Computed values

Calculations on gaseous RuCpMe(CO) (name: carbonyl(cyclopentadienyl)(methyl)ruthenium) with G0W0@ωB97X-D3(BJ)//ωB97X-D3(BJ) (remark: not checked against measurements) yield a binding energy of occupied level 13 counted down from the HOMO, degenerate levels counted once of 18.0 eV, a binding energy of occupied level 14 counted down from the HOMO, degenerate levels counted once of 18.2 eV, a binding energy of occupied level 15 counted down from the HOMO, degenerate levels counted once of 18.5 eV, a binding energy of occupied level 16 counted down from the HOMO, degenerate levels counted once of 21.1 eV, a binding energy of occupied level 17 counted down from the HOMO, degenerate levels counted once of 23.1 eV and a binding energy of occupied level 18 counted down from the HOMO, degenerate levels counted once of 27.4 eV. Calculations on N_O defect near the interface between amorphous SiO2 and the amorphous InGaZnO4 beneath it (1.3 Å into the amorphous InGaZnO4 from interface 1) with HISS (remark: one site in one model; a metastable level in HSE06; the same calculation in HSE06 missed its lab check) yield an E_t − E_v (+1/0), a-InGaZnO4 of 1.46 eV. Calculations on O interstitial in amorphous InGaZnO4 (cooling rate 3 K/ps) (mean over sites, Fermi level at the conduction band minimum, against ½O2) with HSE06 (relaxed in HSE06) (remark: a learned potential made the glass; not checked against measurements, and a related check on crystals missed) yield a formation energy in charge state -1 of 0.31 eV and a formation energy in charge state -2 of -1.06 eV. Calculations on a Ni interstitial defect adjacent to substitutional In in c-Si (net spin 0 μB at charge +1 and 1 μB at charge 0) with HSE06 + one-dimensional multiphonon theory (remark: such values missed their lab check badly, and real capture can be far faster) yield a direct multiphonon-emission cross section for valence-band hole capture at 300 K, q = 0 of 1.4e-14 cm², a direct multiphonon-emission cross section for valence-band hole capture at 150 K, q = 0 of 2.5e-14 cm², a direct multiphonon-emission cross section for valence-band hole capture at 450 K, q = 0 of 9.6e-15 cm², a direct multiphonon hole capture coefficient at 300 K for the defect in charge state 0 of 2.2e-07 cm³/s and an activation energy of the hole capture cross section near 300 K for charge state 0 of -0.02 eV. With DFT-PBEsol, we obtain for Pd diffusion along the Σ11 (113)[1-10] symmetric tilt grain boundary in fcc Cu (remark: the same calculation in r2SCAN missed its lab check) a vacancy-mediated migration barrier of substitutional Pd on Cu sites along [1-10], as an Pd–vacancy pair of 0.47 eV and a vacancy-mediated migration barrier of substitutional Pd on Cu sites along [33-2], as an Pd–vacancy pair of 0.93 eV. With r2SCAN on r2SCAN+rVV10 geometries, we obtain for a free-standing (110) film of 6 cation layers cut from rutile (P42/mnm) SnO2 (2×1 cell, bare, doped with 1 Zn for Sn and 1 O vacancy per 43 Å² cell, dopants in the outermost cation layer) (remark: not checked against measurements) a solution energy (taking up wurtzite ZnO and giving off rutile SnO2) of 0.395 eV per Zn and a vacuum-level step change ΔΔE_vac (doped minus undoped, dopant side minus opposite side) of -0.70 eV. With HSE06 ΔSCF on r2SCAN+rVV10 geometries, we obtain for an Al atom (bonded to 2 C and Cl, and to N of the surface) of intact adsorbed AlMe2Cl on AlN(10-10) slab with each top Al terminated by a single NH2 and each top N by a single H (coverage 1.08 per nm²) (remark: its lab check passed, but had no case like this) an Al 2p3/2 core-level shift with respect to the substrate line of -0.07 eV. With DFT-HSE06, we obtain for an O vacancy defect adjacent to B replacing Si in sinoite (Si2N2O) (in its lowest form at each charge) (remark: not checked against measurements) a P_min (q = -1, E_F at VBM), lowest principal value of the elastic dipole tensor P_ij (P > 0 for expansion) of -5.9 eV, an intermediate principal component of the defect elastic dipole in charge state -1, Fermi energy at the valence-band maximum, positive for a defect that expands the host of -4.7 eV and a P_1 in the -1 charge state for E_F = E_v (elastic dipole principal values ordered P_1 ≥ P_2 ≥ P_3, positive for dilatation of the crystal) of 2.8 eV. With rev-vdW-DF2, we obtain for hafnium replacing one molybdenum atom 2.3 Å below the tetragonal MoSi2(110) surface terminated by molybdenum and silicon (remark: this method missed its lab check on pure metals) a reaction energy ΔE for host + Hf(s) → Hf-substituted host + Mo(s) of 0.76 eV and a ΔE_seg (this site minus the equivalent site at 4.6 Å depth) of -0.16 eV. Calculations on the dissociation step *Al(CH3)F → *AlF + *CH3 on the (111) facet of Pt with rev-vdW-DF2 (remark: this method missed its lab check; a bond is so stretched that an adsorbate may be little more than its pieces) yield an activation energy from the adsorbed reactant of 0.00 eV. With PW6B95-D3(BJ)//ωB97X-D3(BJ), we obtain for gas-phase abstraction from MoO2F2 by SiCl3 to form MoO2F and SiCl3F (remark: the same calculation in ωB97M-V missed its lab check on activation energies) an enthalpy of activation at 298 K (doublet pathway, from separated reactants) of -1.5 kJ/mol. Calculations on Na replacing Al in Ti2AlN (P63/mmc) with RPBE on r2SCAN geometries (remark: not checked against measurements) yield a Na impurity formation energy, referenced to bulk Na and bulk Al of 3.01 eV.